The band of the Si-O stretch of OH bonded to Si (mixed with the bend of OH bonded to Si; the highest in wavenumber of 3 such; one mode per cell) at the reacting site after the step O-SiHCl2* + H2O → O-SiHCl(OH)* + HCl (earlier: SiHCl3 binds at O-H and loses Cl as HCl) on amorphous SiO2 with 4.1 OH per nm² (1.5 nm² cell) was studied in GGA-PBEsol (remark: one small patch, and a learned potential made the glass; the product may have lower forms), where its mean length of the stretching bonds equals 1.618 Å.